Simulation summary

r2SCAN on HSE06 geometries run on α-quartz silicon(IV) oxide (P3₂21), O-site Se, charge +1, spin 1/2, about C1 symmetry, nucleus: O with 2 Si at 1.62 Å, 3.12 Å from the atom with the most spin (remark: in a test radical the isotropic part was over 25% off the all-electron value) finished: isotropic ¹⁷O HFCC = -15.1 MHz, ¹⁷O dipolar hyperfine coupling T (A∥ = a_iso + 2T) = -4.80 MHz
RPBE//rev-vdW-DF2 run on elementary step *Al(CH₃)₃ + *MoO₂Br₂ → *Al(CH₃)₃Br + *MoO₂Br on the Mo(321) surface (remark: this method puts whole depositions too far uphill) finished: reaction energy E_rxn, non-interacting separate adsorbates = 0.69 eV
r2SCAN+rVV10 run on restructured bare (010) surface of β-Ga₂O₃ following adsorption of 15.3 molecules of HCl per square nanometer, removal of one surface atom as H2O(g), simulation cell with a 1.37 nm² cross-section parallel to the surface (remark: not checked against measurements; a rebuilt layer, which a real surface needn't reach; an upper bound) finished: ΔE_removal at the most favorable site found, with any ligands drawn from the surface = 1.23 eV
r²SCAN run on excess Be atom in non-crystalline Al₂O₃, +2 charge state, Fermi level at the middle of the gap, averaged over supercells using the most stable site in each (remark: not checked against measurements; a learned potential made the glass; the glass settled further in some cells) finished: E_sol vs. bulk Be = -1.94 eV, solution energy relative to a free beryllium atom = -5.73 eV